DFT results

Formula  Symmetry  System  Theory  Small-strain Young's modulus [GPa]
rhombohedral LiNbO3  #161  LiNbO3-type, uniaxial compression along [2-1-10], other stress components relaxed  r2SCAN  176
GaAs  F-43m  in tension along [111], other stresses relaxed  r2SCAN  140